{"compound": "(11-20)-oriented Ga3B2NP4 surface", "space_group": "R3m, no. 160", "system": "3.4 Å thin film", "method": "hybrid DFT (HSE06)", "electron affinity (EA) [eV]": 3.54}